Calculated properties

B2 PuTe
functional: HSE06
net magnetic moment μ: 3.00 Bohr magnetons per atom

FeCo2PtN (P4/mmm), at 3 GPa
functional: r²SCAN
net magnetic moment μ: 1.29 Bohr magnetons per atom

Ba2SrFeO6 (Fm-3m)
functional: PBEsol
net magnetic moment μ: 0.40 Bohr magnetons per atom

CrPt2In (P4/mmm), +2.4% biaxial strain in the (001) plane
functional: LDA
net magnetic moment μ: 0.00 Bohr magnetons per atom

C14H24N2NiO15P4 (C2/c), +1% biaxial strain in the (001) plane
functional: rVV10
net magnetic moment μ: 0.03 Bohr magnetons per atom

Fe3As2O8 (P-1), -2% biaxial strain in the (001) plane
functional: r²SCAN
net magnetic moment μ: 0.92 Bohr magnetons per atom

Rb3MnCl5 (I4/mcm), on the lattice of Cs3MnCl5
functional: PBEsol
net magnetic moment μ: 0.56 Bohr magnetons per atom

Sr4CrFeO6 (C2/m), +0.8% uniaxial strain along [001]
functional: LDA
net magnetic moment μ: 0.00 Bohr magnetons per atom

RhNi2Pt2 (C2/m)
functional: rSCAN
net magnetic moment μ: 0.68 Bohr magnetons per atom

Co2NiAg3 (P3m1), +2% biaxial strain in the (0001) plane
functional: OFR2
net magnetic moment μ: 0.70 Bohr magnetons per atom

TiV2S6 (P-31m)
functional: HSE06
net magnetic moment μ: 0.23 Bohr magnetons per atom

SmSF (P4/nmm), at 16 GPa
functional: HSEsol
net magnetic moment μ: 1.67 Bohr magnetons per atom

Mg4NiO5 (C2/m), spins parallel
functional: PBEsol+SOC
net magnetic moment μ: 0.20 Bohr magnetons per atom

V8O15 (P-1), +0.75% uniaxial strain along [010]
functional: PBEsol
remark: doubtful: the smearing may have much effect on the result
net magnetic moment μ: 0.43 Bohr magnetons per atom

NpF3 (P63/m)
functional: r²SCAN
net magnetic moment μ: 1.00 Bohr magnetons per atom

Cs2CrClBr5 (I4mm)
functional: r²SCAN+SOC
net magnetic moment μ: 0.25 Bohr magnetons per atom